crystal  space group  case  method  remark  result
amorphous Ga2O3  -  Ga atom (bonded to 4 O; 2.65 Å from the defect) at an O vacancy with one H 3.0 Å away (charge -1; as H on metal; the missing O was bonded to 3 Ga; the metals nearest to the vacant site are Ga at 1.0 Å, Ga at 1.8 Å, Ga at 2.5 Å, Ga at 3.0 Å and Ga at 3.2 Å)  r2SCAN meta-GGA  not checked against measurements; a learned potential made the glass; metals trap two of the electrons; includes a lasting rearrangement of the glass; without the cell's charged background, about 0.2 eV higher per unit of positive charge; with the core hole its sign may differ  initial-state chemical shift of the Ga 1s binding energy from its mean in the defect-free film -0.17 eV; initial-state Ga 1s core-level shift (CLS) from the same atom's binding energy in the pristine structure -0.12 eV
CdSe  P63mc  interstitial Li at the I2 stacking fault on (0001), charge +1, relative to its lowest site in the bulk on the polar fault's lower-energy side  r2SCAN (VASP)  not checked against measurements; uncertain by about 0.01 eV from the potential step across the fault  site energy at 1.3 Å from the fault center toward the anion face, next to 4 Se -0.163 eV; site energy at 1.3 Å from the fault center toward the cation face, next to 4 Cd and 6 Se 0.246 eV; defect site energy at a distance of 2.2 Å from the central plane of the fault in the cation-face direction (coordination: 4 Se) -0.144 eV; site energy at 2.2 Å from the fault center toward the anion face, next to 4 Cd and 6 Se 0.223 eV; site energy at 5.0 Å from the fault center toward the anion face, next to 3 Se 0.006 eV; defect site energy at a distance of 5.7 Å from the central plane of the fault in the cation-face direction (coordination: 3 Se) 0.054 eV